First-principles data

crystal; case; method; remark; segregation energy at the most favorable site relative to the corresponding bulk TiSi2 site, negative if segregating [eV]
substitutional Mg on Ti sites at the (011) twin boundary in C54 TiSi2; 0.88 solute atoms per nm², with a the shortest axis and c the longest; PBEsol; not checked against measurements; -0.68